{"compound": "BaLaV2O6 (barium lanthanum vanadium oxide)", "space_group": "P2", "method": "r²SCAN+U", "ρ_calc [g/cm3]": 6.48, "energy relative to competing phases [meV atom⁻¹]": 21}
{"compound": "Ba2NiPdO5", "space_group": "P4/nmm", "method": "r²SCAN+U", "ρ_calc [g/cm3]": 6.60, "energy relative to competing phases [meV atom⁻¹]": 170, "electronic density of states at the Fermi level N(EF) [per eV per atom]": 0.35}
{"compound": "SbAsS3", "space_group": "P21/c", "experimental value": "density = 3.92 g/cm³ (getchellite, measured specific gravity)", "method": "r²SCAN", "ρ_calc [g/cm3]": 3.57, "energy relative to competing phases [meV atom⁻¹]": 17, "cohesive energy (E_coh) [eV atom⁻¹]": 3.07}
{"compound": "PaPt3B2", "space_group": "Cmmm", "method": "r²SCAN", "ρ_calc [g/cm3]": 16.16, "energy relative to competing phases [meV atom⁻¹]": 352, "cohesive energy (E_coh) [eV atom⁻¹]": 6.36, "electronic density of states at the Fermi level N(EF) [per eV per atom]": 0.81}
{"compound": "CoNi2Cu2", "space_group": "P4/nmm", "method": "r²SCAN", "ρ_calc [g/cm3]": 9.26, "energy relative to competing phases [meV atom⁻¹]": 19, "cohesive energy (E_coh) [eV atom⁻¹]": 4.35, "electronic density of states at the Fermi level N(EF) [per eV per atom]": 0.66}
{"compound": "FeInHf2O6 (iron indium hafnium oxide)", "space_group": "Pca21", "method": "r²SCAN+U", "ρ_calc [g/cm3]": 8.20, "energy relative to competing phases [meV atom⁻¹]": 74}
{"compound": "Cs2SiH6", "space_group": "Fm-3m", "method": "r²SCAN", "ρ_calc [g/cm3]": 3.21, "energy relative to competing phases [meV atom⁻¹]": -111, "cohesive energy (E_coh) [eV atom⁻¹]": 2.51}
{"compound": "Be9Al2SiC7", "space_group": "R3m", "method": "r²SCAN+rVV10", "ρ_calc [g/cm3]": 2.71, "energy relative to competing phases [meV atom⁻¹]": 44, "cohesive energy (E_coh) [eV atom⁻¹]": 5.57}
{"compound": "NiCoSnS4", "space_group": "Imma", "method": "r²SCAN+rVV10", "ρ_calc [g/cm3]": 4.71, "energy relative to competing phases [meV atom⁻¹]": 39, "cohesive energy (E_coh) [eV atom⁻¹]": 4.18, "electronic density of states at the Fermi level N(EF) [per eV per atom]": 0.10}
{"compound": "Al2TiTe5 (aluminum titanium telluride)", "space_group": "P-1", "method": "r²SCAN+rVV10", "ρ_calc [g/cm3]": 4.79, "energy relative to competing phases [meV atom⁻¹]": 31, "cohesive energy (E_coh) [eV atom⁻¹]": 3.73, "electronic density of states at the Fermi level N(EF) [per eV per atom]": 0.16}
{"compound": "CuTaWO7 (copper tantalum tungsten oxide)", "space_group": "P1", "method": "r²SCAN+rVV10", "ρ_calc [g/cm3]": 7.00, "energy relative to competing phases [meV atom⁻¹]": 179, "cohesive energy (E_coh) [eV atom⁻¹]": 6.10}
{"compound": "Ga3AlO3 (gallium aluminum oxide)", "space_group": "C2/m", "method": "r²SCAN", "ρ_calc [g/cm3]": 5.29, "energy relative to competing phases [meV atom⁻¹]": 141, "cohesive energy (E_coh) [eV atom⁻¹]": 4.75, "electronic density of states at the Fermi level N(EF) [per eV per atom]": 0.08}
{"compound": "Hf2Nb2Mn6GaAl", "space_group": "R3m", "method": "r²SCAN", "ρ_calc [g/cm3]": 8.65, "energy relative to competing phases [meV atom⁻¹]": 19, "cohesive energy (E_coh) [eV atom⁻¹]": 4.52, "electronic density of states at the Fermi level N(EF) [per eV per atom]": 0.61}
{"compound": "PdNbO4 (palladium niobium oxide)", "space_group": "P2/c", "method": "r²SCAN", "ρ_calc [g/cm3]": 6.22, "energy relative to competing phases [meV atom⁻¹]": 54, "cohesive energy (E_coh) [eV atom⁻¹]": 5.49, "electronic density of states at the Fermi level N(EF) [per eV per atom]": 0.06}
{"compound": "Ti5Si2O", "space_group": "Immm", "method": "r²SCAN", "ρ_calc [g/cm3]": 4.58, "energy relative to competing phases [meV atom⁻¹]": 219, "cohesive energy (E_coh) [eV atom⁻¹]": 5.50, "electronic density of states at the Fermi level N(EF) [per eV per atom]": 0.50}
{"compound": "Al3C2", "space_group": "P3m1", "system": "no spin", "method": "r²SCAN", "ρ_calc [g/cm3]": 2.90, "cohesive energy (E_coh) [eV atom⁻¹]": 5.38, "electronic density of states at the Fermi level N(EF) [per eV per atom]": 0.031}
{"compound": "TiTa2O7 (titanium tantalum oxide)", "space_group": "P63/mmc", "method": "r²SCAN+rVV10", "ρ_calc [g/cm3]": 6.58, "energy relative to competing phases [meV atom⁻¹]": 305, "cohesive energy (E_coh) [eV atom⁻¹]": 7.06}
{"compound": "ZnMn3S4 (zinc manganese sulfide)", "space_group": "Pmn21", "method": "r²SCAN", "ρ_calc [g/cm3]": 3.54, "energy relative to competing phases [meV atom⁻¹]": 14, "cohesive energy (E_coh) [eV atom⁻¹]": 3.94}
{"compound": "Bi14Fe12MoO42 (bismuth iron molybdenum oxide)", "space_group": "C2", "method": "r²SCAN+rVV10", "ρ_calc [g/cm3]": 7.85, "energy relative to competing phases [meV atom⁻¹]": 69, "cohesive energy (E_coh) [eV atom⁻¹]": 4.70}
{"compound": "Cu2ZnGe2 (copper zinc germanide)", "space_group": "P63/mmc", "method": "r²SCAN", "ρ_calc [g/cm3]": 7.18, "energy relative to competing phases [meV atom⁻¹]": 154, "cohesive energy (E_coh) [eV atom⁻¹]": 3.30, "electronic density of states at the Fermi level N(EF) [per eV per atom]": 0.23}
{"compound": "Sr5PtC2S2", "space_group": "Cm", "method": "r²SCAN", "ρ_calc [g/cm3]": 4.24, "energy relative to competing phases [meV atom⁻¹]": 30, "cohesive energy (E_coh) [eV atom⁻¹]": 4.80, "electronic density of states at the Fermi level N(EF) [per eV per atom]": 0.11}
{"compound": "CuWNO6", "space_group": "P1", "method": "r²SCAN+rVV10", "ρ_calc [g/cm3]": 5.74, "energy relative to competing phases [meV atom⁻¹]": 70, "cohesive energy (E_coh) [eV atom⁻¹]": 5.07}
{"compound": "Nb2PdSn2", "space_group": "Pma2", "method": "r²SCAN", "ρ_calc [g/cm3]": 9.00, "energy relative to competing phases [meV atom⁻¹]": 54, "cohesive energy (E_coh) [eV atom⁻¹]": 4.97, "electronic density of states at the Fermi level N(EF) [per eV per atom]": 0.64}
{"compound": "Cd3Mn5O8", "space_group": "I-43m", "method": "r²SCAN+U", "ρ_calc [g/cm3]": 5.35, "energy relative to competing phases [meV atom⁻¹]": 53}
{"compound": "BiFeInTe4 (bismuth iron indium telluride)", "space_group": "P-1", "method": "r²SCAN+rVV10", "ρ_calc [g/cm3]": 6.43, "energy relative to competing phases [meV atom⁻¹]": 35, "cohesive energy (E_coh) [eV atom⁻¹]": 3.12, "electronic density of states at the Fermi level N(EF) [per eV per atom]": 0.12}
{"compound": "Li3YCo2Zr2N6", "space_group": "Cm", "method": "r²SCAN", "ρ_calc [g/cm3]": 5.27, "energy relative to competing phases [meV atom⁻¹]": 132, "cohesive energy (E_coh) [eV atom⁻¹]": 5.19}
{"compound": "NiIn2Sb3 (nickel indium antimonide)", "space_group": "P2", "method": "r²SCAN+rVV10", "ρ_calc [g/cm3]": 6.33, "energy relative to competing phases [meV atom⁻¹]": 44, "cohesive energy (E_coh) [eV atom⁻¹]": 3.28, "electronic density of states at the Fermi level N(EF) [per eV per atom]": 0.22}
{"compound": "NaV3O8 (sodium trivanadate)", "space_group": "P21/m", "method": "r²SCAN+rVV10", "ρ_calc [g/cm3]": 3.47, "energy relative to competing phases [meV atom⁻¹]": -16, "cohesive energy (E_coh) [eV atom⁻¹]": 5.75}
{"compound": "TiIrO4 (titanium iridium oxide)", "space_group": "P21/c", "method": "r²SCAN", "ρ_calc [g/cm3]": 8.01, "energy relative to competing phases [meV atom⁻¹]": 16, "cohesive energy (E_coh) [eV atom⁻¹]": 5.98, "electronic density of states at the Fermi level N(EF) [per eV per atom]": 0.26}
{"compound": "HfNb2O7 (hafnium niobium oxide)", "space_group": "Pnna", "method": "r²SCAN+rVV10", "ρ_calc [g/cm3]": 6.51, "energy relative to competing phases [meV atom⁻¹]": 36, "cohesive energy (E_coh) [eV atom⁻¹]": 7.19}
{"compound": "CoC", "space_group": "R-3m", "method": "r²SCAN+rVV10", "ρ_calc [g/cm3]": 5.71, "energy relative to competing phases [meV atom⁻¹]": 197, "cohesive energy (E_coh) [eV atom⁻¹]": 6.15, "electronic density of states at the Fermi level N(EF) [per eV per atom]": 0.22}
{"compound": "Mo5NiP2 (molybdenum nickel phosphide)", "space_group": "C2", "method": "r²SCAN+rVV10", "ρ_calc [g/cm3]": 8.94, "energy relative to competing phases [meV atom⁻¹]": 94, "cohesive energy (E_coh) [eV atom⁻¹]": 5.57, "electronic density of states at the Fermi level N(EF) [per eV per atom]": 0.73}